Calculations on BaNi3O4 (Cmmm) with PBEsol+SOC yield a total magnetic moment per atom of 0.25 μB per atom. With HISS, we obtain for Heusler Fe2GaV (remark: doubtful) a computed band gap Eg of 1.61 eV.